Simulation summary

Calculations on Ti4TaN4 (I4/m, No. 87) with r2SCAN meta-GGA yield a cell length a of 6.682 Å, a lattice parameter c of 4.284 Å, a theoretical density of 7.440 g/cc, an average nearest-neighbor distance of 2.081 Å and a closest atom–atom distance of 2.074 Å.